DFT results

formula; symmetry; functional; Rb2K4SbBi–Rb2K4AsBi mixing energy (P-6m2 endmembers as reference) [meV per atom]
Rb4K8SbAsBi2; No. 44; HSE06; -0.354